According to r²SCAN, Tm3GeC in Cmcm (remark: 4f moments left out; the magnetic order is undecided) has a total magnetic moment per atom of 0.23 μB/atom.
According to r²SCAN, MgTi3N4 in R-3m, rhombohedral has a total magnetic moment per atom of 0.00 μB/atom.
According to r²SCAN, TaMo2C2 in R-3m has a total magnetic moment per atom of 0.00 μB/atom.
At the GGA-PBEsol level, BaAg3Al5 in Cmcm, orthorhombic shows a total magnetic moment per atom of 0.00 μB/atom.
At the r²SCAN+U level, MnPtSeO6 in P-31c, trigonal shows a total magnetic moment per atom of 0.00 μB/atom.
According to r²SCAN, Hg2PbSiP4 in I-4, tetragonal has a total magnetic moment per atom of 0.00 μB/atom.
At the HSE06+D3 level, Sn2TeI2 in R-3m, rhombohedral shows a total magnetic moment per atom of 0.00 μB/atom.
At the r²SCAN level, Ti2CN in R-3m, rhombohedral shows a total magnetic moment per atom of 0.00 μB/atom.
At the r²SCAN level, Nb3P in Pm-3n, cubic shows a total magnetic moment per atom of 0.00 μB/atom.
At the r²SCAN+rVV10 level, PtSnTe in Pca2_1, orthorhombic shows a total magnetic moment per atom of 0.00 μB/atom.
At the r²SCAN level, TlPaO3 in Pm-3m, cubic shows a total magnetic moment per atom of 0.00 μB/atom.
At the r²SCAN level, La3Te in Pnma, orthorhombic shows a total magnetic moment per atom of 0.00 μB/atom.
According to r²SCAN+rVV10, Zn3Te2Se in Imm2, orthorhombic has a total magnetic moment per atom of 0.00 μB/atom.
According to rev-vdW-DF2, PdAsTe in P2_13, cubic has a total magnetic moment per atom of 0.00 μB/atom.
According to r²SCAN+rVV10, Li4Pt3Zn2 in Cccm, orthorhombic has a total magnetic moment per atom of 0.00 μB/atom.
According to r²SCAN, ordered Mg0.5Cd0.5Se0.5S0.5 in Pca2_1, orthorhombic has a total magnetic moment per atom of 0.00 μB/atom.